DFT results

We ran HSE06 (relaxed in HSE06) + transition-state theory with r²SCAN prefactors on an O vacancy in amorphous InGaZnO4 (cooled at 3 K/ps) (168-atom sample no. 6) (remark: a learned potential made the glass; not checked against measurements) and found that its defect diffusivity at 100 °C in charge state +2, as log10(D in cm²/s) is -20.7, its defect diffusivity at 200 °C in charge state +2, as log10(D in cm²/s) is -16.6, its defect diffusivity at 300 °C in charge state +2, as log10(D in cm²/s) is -14.0 and its defect diffusivity at 400 °C in charge state +2, as log10(D in cm²/s) is -12.2.